First-principles data

amorphous MgAl2O4, N on O's site, mean over sites; HSE (remark: this method missed its lab check; a learned potential made the glass; only 1 of 6 sites gave a value); Et − EV, vertical transition 0 → +1: -0.16 eV; vertical trap depth below the conduction band edge for q = 0 → +1: 5.30 eV
melt-quenched amorphous N₅₇.₁₄Si₄₂.₈₆, point defect S_Si, mean over sites; HSE (remark: this method missed its lab check in oxides; a learned potential made the glass; only 1 of 6 sites gave a value); Et − EV, vertical transition +1 → +2: -0.53 eV; vertical trap depth below the conduction band edge for q = +1 → +2: 4.44 eV; Et − EV, vertical transition 0 → +1: 0.09 eV; vertical trap depth below the conduction band edge for q = 0 → +1: 4.01 eV
amorphous HfAl2O5, F on O's site, mean over sites; HSE (remark: this method missed its lab check; a learned potential made the glass; only 3 of 6 sites gave a value); Et − EV, vertical transition 0 → +1: 2.99 eV; vertical trap depth below the conduction band edge for q = 0 → +1: 2.72 eV
amorphous HfO2, W on Hf's site, mean over sites; HSE (remark: this method missed its lab check; a learned potential made the glass); Et − EV, vertical transition +2 → +1: 3.93 eV; vertical trap depth below the conduction band edge for q = +2 → +1: 1.68 eV; Et − EV, vertical transition +1 → +2: 1.90 eV; vertical trap depth below the conduction band edge for q = +1 → +2: 3.71 eV; Et − EV, vertical transition +1 → 0: 4.72 eV; vertical trap depth below the conduction band edge for q = +1 → 0: 0.89 eV
melt-quenched amorphous Si₄₀N₄₀O₂₀, point defect Cu_Si, mean over sites; HSE (remark: this method missed its lab check in oxides; a learned potential made the glass; only 3 of 6 sites gave a value); Et − EV, vertical transition -1 → 0: 0.40 eV; vertical trap depth below the conduction band edge for q = -1 → 0: 4.45 eV
melt-quenched amorphous O₆₃.₆₄La₁₈.₁₈Si₁₈.₁₈, point defect Al_La, mean over sites; HSE (remark: this method missed its lab check; a learned potential made the glass; only 1 of 6 sites gave a value); Et − EV, vertical transition 0 → +1: -0.45 eV; vertical trap depth below the conduction band edge for q = 0 → +1: 6.16 eV
amorphous ZrO2, Rh on Zr's site, mean over sites; HSE (remark: this method missed its lab check; a learned potential made the glass; often inside a band); Et − EV, vertical transition -2 → -3: 5.31 eV; vertical trap depth below the conduction band edge for q = -2 → -3: -0.15 eV
amorphous LaAlO3, interstitial C, mean over sites; HSE (remark: this method missed its lab check; a learned potential made the glass); Et − EV, vertical transition -3 → -4: 4.88 eV; vertical trap depth below the conduction band edge for q = -3 → -4: 0.39 eV; Et − EV, vertical transition -4 → -3: 2.74 eV; vertical trap depth below the conduction band edge for q = -4 → -3: 2.53 eV
amorphous AlN, holes trapped by the film itself, mean over sites; HSE (remark: this method missed its lab check in oxides; a learned potential made the glass); Et − EV, vertical transition +1 → 0: 1.66 eV; vertical trap depth below the conduction band edge for q = +1 → 0: 1.86 eV
amorphous HfSiO4, Mo on Si's site, mean over sites; HSE (remark: this method missed its lab check; a learned potential made the glass); Et − EV, vertical transition 0 → +1: 1.51 eV; vertical trap depth below the conduction band edge for q = 0 → +1: 4.43 eV; Et − EV, vertical transition 0 → -1: 5.79 eV; vertical trap depth below the conduction band edge for q = 0 → -1: 0.15 eV; Et − EV, vertical transition -1 → 0: 2.45 eV; vertical trap depth below the conduction band edge for q = -1 → 0: 3.49 eV
melt-quenched amorphous O₆₀La₄₀, point defect Nb_La, mean over sites; HSE (remark: this method missed its lab check; a learned potential made the glass; only 2 of 6 sites gave a value); Et − EV, vertical transition +2 → +1: 4.81 eV; vertical trap depth below the conduction band edge for q = +2 → +1: 0.06 eV; Et − EV, vertical transition +1 → 0: 4.46 eV; vertical trap depth below the conduction band edge for q = +1 → 0: 0.29 eV
melt-quenched amorphous O₆₀Sr₂₀Ti₂₀, point defect Hᵢ, mean over sites; HSE (remark: this method missed its lab check; a learned potential made the glass; only 1 of 6 sites gave a value); Et − EV, vertical transition +1 → 0: 4.77 eV; vertical trap depth below the conduction band edge for q = +1 → 0: 0.02 eV
amorphous Al2O3, Yb on Al's site, mean over sites; HSE (remark: this method missed its lab check; a learned potential made the glass); Et − EV, vertical transition +1 → 0: 2.48 eV; vertical trap depth below the conduction band edge for q = +1 → 0: 2.94 eV; Et − EV, vertical transition -1 → 0: 3.39 eV; vertical trap depth below the conduction band edge for q = -1 → 0: 2.08 eV
amorphous CaMgSi2O6, Cr on Mg's site, mean over sites; HSE (remark: this method missed its lab check; a learned potential made the glass; HSE06 spreads holes too much in silica); Et − EV, vertical transition -1 → 0: 3.29 eV; vertical trap depth below the conduction band edge for q = -1 → 0: 2.44 eV
melt-quenched amorphous O₆₆.₆₇Te₃₃.₃₃, Te-site vanadium, mean over sites; HSE (remark: this method missed its lab check; a learned potential made the glass); Et − EV, vertical transition 0 → +1: 0.42 eV; vertical trap depth below the conduction band edge for q = 0 → +1: 3.51 eV; Et − EV, vertical transition 0 → -1: 3.82 eV; vertical trap depth below the conduction band edge for q = 0 → -1: 0.10 eV; Et − EV, vertical transition -1 → 0: 0.95 eV; vertical trap depth below the conduction band edge for q = -1 → 0: 2.97 eV
melt-quenched amorphous O₆₀Y₄₀, point defect C_O, mean over sites; HSE (remark: this method missed its lab check; a learned potential made the glass); Et − EV, vertical transition -2 → -1: 2.68 eV; vertical trap depth below the conduction band edge for q = -2 → -1: 2.52 eV
melt-quenched amorphous O₇₁.₄₃Ta₂₈.₅₇, point defect Tiᵢ, mean over sites; HSE (remark: this method missed its lab check; a learned potential made the glass; only 3 of 6 sites gave a value); Et − EV, vertical transition +1 → +2: 3.24 eV; vertical trap depth below the conduction band edge for q = +1 → +2: 1.70 eV; Et − EV, vertical transition 0 → +1: 3.91 eV; vertical trap depth below the conduction band edge for q = 0 → +1: 0.94 eV
amorphous InGaZnO4, Cd on Zn's site, mean over sites; HSE (remark: this method missed its lab check; a learned potential made the glass; only 1 of 6 sites gave a value); Et − EV, vertical transition 0 → +1: -0.23 eV; vertical trap depth below the conduction band edge for q = 0 → +1: 2.73 eV
melt-quenched amorphous O₆₀Sc₄₀, point defect Si_Sc, mean over sites; HSE (remark: this method missed its lab check; a learned potential made the glass); Et − EV, vertical transition -1 → 0: 2.10 eV; vertical trap depth below the conduction band edge for q = -1 → 0: 3.39 eV
amorphous Si4O5N2, interstitial O, mean over sites; HSE (remark: this method missed its lab check in oxides; a learned potential made the glass; HSE06 spreads holes too much in silica; only 2 of 6 sites gave a value); Et − EV, vertical transition 0 → +1: -0.42 eV; vertical trap depth below the conduction band edge for q = 0 → +1: 6.06 eV
melt-quenched amorphous O₆₀Zn₂₀Sn₂₀, point defect Hf_Sn, mean over sites; HSE (remark: this method missed its lab check; a learned potential made the glass); Et − EV, vertical transition +1 → 0: 2.38 eV; vertical trap depth below the conduction band edge for q = +1 → 0: 0.14 eV
amorphous Zr2Al2O7, As on Al's site, mean over sites; HSE (remark: this method missed its lab check; a learned potential made the glass; only 3 of 6 sites gave a value); Et − EV, vertical transition +2 → +1: 4.98 eV; vertical trap depth below the conduction band edge for q = +2 → +1: 0.40 eV
melt-quenched amorphous O₆₂.₅Al₂₅Si₁₂.₅, point defect Hᵢ, mean over sites; HSE (remark: this method missed its lab check; a learned potential made the glass; HSE06 spreads holes too much in silica; only 3 of 6 sites gave a value); Et − EV, vertical transition 0 → +1: 0.05 eV; vertical trap depth below the conduction band edge for q = 0 → +1: 5.66 eV
melt-quenched amorphous O₇₅W₂₅, point defect Cuᵢ, mean over sites; HSE (remark: this method missed its lab check; a learned potential made the glass); Et − EV, vertical transition +2 → +1: 3.35 eV; vertical trap depth below the conduction band edge for q = +2 → +1: 0.42 eV; Et − EV, vertical transition +1 → +2: 1.38 eV; vertical trap depth below the conduction band edge for q = +1 → +2: 2.38 eV
melt-quenched amorphous O₆₆.₆₇Si₃₃.₃₃, point defect S_O, mean over sites; HSE (remark: this method missed its lab check; a learned potential made the glass; HSE06 spreads holes too much in silica; only 1 of 6 sites gave a value); Et − EV, vertical transition +1 → +2: -0.45 eV; vertical trap depth below the conduction band edge for q = +1 → +2: 7.89 eV
melt-quenched amorphous O₆₆.₆₇Sn₃₃.₃₃, point defect V_O, mean over sites; HSE (remark: this method missed its lab check; a learned potential made the glass); Et − EV, vertical transition 0 → +1: 0.94 eV; vertical trap depth below the conduction band edge for q = 0 → +1: 1.36 eV
melt-quenched amorphous O₇₁.₄₃Nb₂₈.₅₇, point defect V_O, mean over sites; HSE (remark: this method missed its lab check; a learned potential made the glass; only 1 of 6 sites gave a value); Et − EV, vertical transition -2 → -1: 3.41 eV; vertical trap depth below the conduction band edge for q = -2 → -1: 0.89 eV
melt-quenched amorphous Al₄₂.₈₆O₄₂.₈₆N₁₄.₂₉, point defect Nᵢ, mean over sites; HSE (remark: this method missed its lab check in oxides; a learned potential made the glass); Et − EV, vertical transition -1 → 0: 0.72 eV; vertical trap depth below the conduction band edge for q = -1 → 0: 3.78 eV; Et − EV, vertical transition -2 → -1: 0.65 eV; vertical trap depth below the conduction band edge for q = -2 → -1: 4.04 eV; Et − EV, vertical transition -3 → -2: 1.31 eV; vertical trap depth below the conduction band edge for q = -3 → -2: 3.26 eV
melt-quenched amorphous O₆₀Ga₄₀, electrons trapped by the film itself, mean over sites; HSE (remark: this method missed its lab check; a learned potential made the glass; only 1 of 6 sites gave a value); Et − EV, vertical transition -1 → 0: 2.41 eV; vertical trap depth below the conduction band edge for q = -1 → 0: 1.26 eV; Et − EV, vertical transition -1 → -2: 4.66 eV; vertical trap depth below the conduction band edge for q = -1 → -2: -0.98 eV
melt-quenched amorphous O₄₅.₄₅Hf₁₈.₁₈Si₁₈.₁₈N₁₈.₁₈, point defect Cuᵢ, mean over sites; HSE (remark: this method missed its lab check in oxides; a learned potential made the glass; only 3 of 6 sites gave a value); Et − EV, vertical transition +1 → +2: -0.03 eV; vertical trap depth below the conduction band edge for q = +1 → +2: 4.40 eV
melt-quenched amorphous O₆₃.₆₄La₁₈.₁₈Hf₁₈.₁₈, point defect Zr_Hf, mean over sites; HSE (remark: this method missed its lab check; a learned potential made the glass); Et − EV, vertical transition -1 → 0: 3.50 eV; vertical trap depth below the conduction band edge for q = -1 → 0: 1.83 eV